| compound | symmetry | system | theory | remark | result |
|---|---|---|---|---|---|
| octafluorocyclobutane adsorbed on Si(110), with one H on each top Si atom | - | non-dissociative adsorption, θ = 0.80 nm⁻² | RPBE-D3//r2SCAN+rVV10 | not checked against measurements | adsorption energy (negative if bound) -0.18 eV |
| clean Ru(0001) | - | reaction Hf(NEtMe)4 → C12H31HfN4* + H* (by C-H scission; Hf(NEtMe)4 = tetrakis(ethylmethylamido)hafnium) at a full inhibitor layer of 3-hexyne (bound by hexyne → C6H9* + ½ H2; 3.2 per nm²), less one molecule per cell,, lateral cell area 1.57 nm², under 10 Pa of gas | transition-state theory on r2SCAN+rVV10 | not checked against measurements; a product has no bond to the surface, and might desorb; an unconfirmed saddle; assumes that the H is carried off; with estimated vibrations | log10 of the net rate per site in s⁻¹, ignoring competing reactions (150 °C) -7.8; log10 of the net rate per site in s⁻¹, ignoring competing reactions (250 °C) -7.7; log10 of the net rate per site in s⁻¹, ignoring competing reactions (350 °C) -7.5 |
| HfCp2Me2 adsorbed on α-cristobalite SiO2(101) with 2.4 OSiMe3 and 2.4 OH per nm² | - | non-dissociative adsorption, θ = 0.61 nm⁻² | r2SCAN+rVV10 | one of several forms of this termination | net Bader charge on the adsorbate 0.00 e; vacuum level shift on adsorption 0.25 eV |
| amorphous InGaZnO4 (cooled at 270 K/ps) | - | O atom (of a hydroxyl; neighbours Zn at 1.97 Å (which has 5 O), In at 2.13 Å (6 O); H at 0.984 Å; 0.98 Å from the defect) at interstitial H (charge +1; as a hydroxyl; nearest metals Zn at 2.3 Å, In at 2.6 Å, Ga at 2.6 Å, Zn at 2.7 Å and In at 3.0 Å) | LAK with a full core hole on r2SCAN geometries | such values missed their lab check; a learned potential made the glass | shift of the onset of the O K-edge absorption (relative to the same atom without the defect) 1.51 eV; shift of the centroid of the O K-edge absorption (relative to the same atom without the defect) 1.01 eV |
| monoclinic HfO2 | - | H_{i}–Al_{Hf}, ground-state configuration in each charge state | hybrid DFT (HSE06) | not checked against measurements | lowest principal value of the elastic dipole (positive if it expands the crystal) (charge 0) -10.8 eV; middle principal value of the elastic dipole (positive if it expands the crystal) (charge 0) -4.0 eV; highest principal value of the elastic dipole (positive if it expands the crystal) (charge 0) 1.6 eV |
| 4H-SiC | P63mc | F_{i}–N_{C}, 4H polytype, charge 0, on the C site with 4 Si at 1.89 Å, atom: F with 3 Si at 1.80 to 1.98 Å, 1 N at 2.21 Å and 4 C at 2.26 to 2.29 Å, part of the defect | r2SCAN ΔSCF | such values missed their lab check, which had only other elements | core-level F 1s binding-energy shift (relative to F on C's site at charge +1) -1.72 eV; initial-state part of the F 1s shift (relative to F on C's site at charge +1) -1.93 eV; final-state (screening) part of the F 1s shift (relative to F on C's site at charge +1) 0.21 eV |
| adatom of H on free-standing monolayer WS2 (2H) under 4% biaxial tension | - | - | r2SCAN+rVV10 | depends on the cell's size; the same atoms are lower as another defect; not checked against measurements | binding energy of the free neutral atom to the sheet (positive if bound) 0.76 eV |
| aqueous [MoF7]⁻ | - | capped octahedral, singlet | ωB97M-V/SMD//B3LYP-D4 with no outer waters | - | lowest Wiberg bond order from Mo to F 0.66; highest Wiberg bond order from Mo to F 0.73 |
| AlCl3/Mo(321) adsorption system | - | - | detailed balance with unit sticking on RPBE//rev-vdW-DF2 | the same calculation in rev-vdW-DF2 missed its lab check on binding energies; some starts fell apart, so it may be short-lived | log10 of the desorption rate constant in s⁻¹ (200 °C) -6.3; log10 of the desorption rate constant in s⁻¹ (300 °C) -2.3; log10 of the desorption rate constant in s⁻¹ (400 °C) 0.4 |